Formula, Symmetry, System, Theory, Remark, Result, measured
hydrogen interstitial (H_i) in amorphous In-Zn oxide with In:Zn = 1:3, -, 153-atom sample no. 2, HSE06 + transition-state theory with r2SCAN prefactors, "a learned potential made the glass; the activation energy is too high, to judge by measurements", "effective activation energy of defect diffusion, charge state +1, 100 to 400 °C 1.52 eV; log₁₀(D₀ / cm² s⁻¹) for charge state +1, 100–400 °C -0.4", -
surface-bound CH3CH(CH3)NH2 on aluminum-terminated θ-CuAl2(001), -, -, detailed balance with unit sticking on r2SCAN+rVV10//rev-vdW-DF2, the same calculation in rev-vdW-DF2 missed its lab check on binding energies, log10 of the desorption rate constant in s⁻¹ at 200 °C 4.4; log10 of the desorption rate constant in s⁻¹ at 300 °C 6.5; log10 of the desorption rate constant in s⁻¹ at 400 °C 8.0, -
β-MoSi2, No. 180, point defect Al_i, HSE06, a further charge may be stable; a charge may not be stable; a lower state may be missing; the guest may have taken a host atom's site; this method missed its lab check, highest thermodynamically stable charge state 3 e, -
Cu, Fm-3m, "interstitial C, under 1 bar each of CH4 and H2, if no compound forms", r2SCAN, this method missed its lab check on heats of solution, base-10 logarithm of the solid solubility of carbon at 100 °C in atoms per matrix atom -42.7; base-10 logarithm of the solid solubility of carbon at 400 °C in atoms per matrix atom -21.3; base-10 logarithm of the solid solubility of carbon at 800 °C in atoms per matrix atom -11.2, -
HfZrO4, Pc, "Cu on Hf's site, polar orthorhombic phase, Hf and Zr in alternate (001) planes, charge +2, spin 3/2, about C1 symmetry, nucleus: O with 2 Hf at 2.09 to 2.14 Å, 1 O at 2.19 Å and 1 Zr at 2.19 Å, 5.66 Å from the atom with the most spin", HSE06, "a lower, rearranged state exists", principal component of A(¹⁷O) with the smallest absolute value -0.13 MHz; oxygen-17 hyperfine interaction tensor eigenvalue with the middle absolute value -0.34 MHz; ¹⁷O A-tensor eigenvalue of largest magnitude -58.5 MHz; core-polarisation term of the isotropic ¹⁷O HFCC 16.6 MHz, -
V2O5 model cluster VO(OH)2-OVO(OH)2 at the first transition state of its vanadium–oxygen bond cleavage by H3PO4 in aqueous medium, -, "3 further explicit waters, etchant at 1 mol/L, a path on which the metal first binds the new group; at this point: V-O forms", B3LYP-D4/C-PCM, -, V-O bond distance (bond to the leaving group) 1.862 Å; magnitude of the imaginary vibrational frequency 56 cm^-1; length of the forming V–O bond 2.599 Å; entering group–reaction centre–leaving group angle 79 °, -
"amorphous Si3N4 film surface with NH2 and NH site densities of 4.3 and 4.3 nm⁻², respectively", -, "reaction N-H* + GeH4 → N-GeH3* + H2, 1.16 nm² cell", r2SCAN+rVV10, its edge-sharing tetrahedra may be unusually reactive; one patch of a glass that a learned potential made; the slab has a lower form, Ge–N bond length of the newly formed bond in the product 1.84 Å, -
"dissociative electron ionisation of an isolated WCl3 molecule into WCl2⁺, atomic chlorine and 2 outgoing electrons", -, -, r2SCAN-D4//ωB97X-D3(BJ), not checked against measurements, "E_th (thermochemical, 0 K) 12.44 eV", -
vacuum-separated HfO2 (101) slab containing 8 cation planes and constructed from the non-centrosymmetric orthorhombic structure (space group Pca2_1), -, "polar axis c, with 1 × (O replaced by 2 F) on each face per 36 Å² cell", r2SCAN+rVV10, not checked against measurements; it may have no barrier to the lower form; only metastable, mean bond length of F bound to 1 cation (at the polarization's negative face) 1.90 Å; mean Bader charge of F bound to 1 cation (at the polarization's negative face) -0.69 e; mean bond distance from O to its 3 nearest-neighbor cations at the surface the polarization points away from 2.09 Å; average net Bader charge of O with 3 cation neighbors at the P− surface -1.30 e, -
the reaction Al(acac)* → Al* + acac* on Ru(0001), -, acac: acetylacetonate, r2SCAN+rVV10//rev-vdW-DF2, the same calculation in rev-vdW-DF2 missed its lab check; DFT didn't follow the whole path, barrier height from the adsorbed reactant to the transition state 1.36 eV, -
"dissociative electron ionisation of an isolated WHF4 molecule into WHF3⁺, atomic fluorine and 2 outgoing electrons", -, -, r2SCAN-D4//ωB97X-D3(BJ), not checked against measurements, "E_th (thermochemical, 0 K) 13.58 eV", -
gas-phase reaction ZrCl(OH)3 → Zr(OH)3 + Cl, -, -, a collision-limit estimate on ωB97M(2)//PBE0-D3(BJ), not checked against measurements, log10 of the upper limit to the high-pressure-limit rate constant (s⁻¹) at 200 °C -38.2; log10 of the upper limit to the high-pressure-limit rate constant (s⁻¹) at 300 °C -28.8; log10 of the upper limit to the high-pressure-limit rate constant (s⁻¹) at 400 °C -22.2, -
CsCl-type HgMg, -, -, RPBE, -, a-axis length 3.552 Å, a = 3.448 Å (B2)
reaction Pt(CH3)2(cod)* → Pt(CH3)(cod)* + CH3* on Si-terminated PtSi(011) (axes b < a < c), -, "cod: 1,5-cyclooctadiene", RPBE//rev-vdW-DF2, it probably has a faster way to split; DFT didn't follow the whole path, barrier height from the adsorbed reactant to the transition state 0.42 eV; transition-state energy referenced to the vapour-phase reactant 0.20 eV, -
"amorphous mixed oxide of indium, gallium and zinc in the atomic proportions 2:2:1", -, "O atom (neighbours Ga at 1.79 Å (which has 4 O), In at 2.16 Å (5 O), In at 2.21 Å (5 O)), defect-free, quenched sample 5", HSE06 ΔSCF on r2SCAN geometries, not checked against measurements; a learned potential made the glass, core-electron binding energy shift ΔCEBE of O 1s from the O mean in the defect-free film 0.02 eV, -
"silanol-terminated alpha-cristobalite SiO2 (101) surface, 4.9 OH nm⁻², all single silanols", -, "etch step (*NH)3SiF + HF(g) + H2O(g) → (*NH)2SiF2 + *NH2 + H2O(g) (HF breaking the Si-N back bond, with H2O as the proton's relay; NH in place of three of the site's O neighbours), 1.63 nm² cell", r2SCAN+rVV10, -, "zero-point correction to the activation barrier from the adsorbed state 0.03 eV; zero-point energy correction to the transition-state energy, relative to the separated reactants 0.21 eV; zero-point energy correction to the co-adsorption energy of the reactant pair before reaction 0.19 eV", -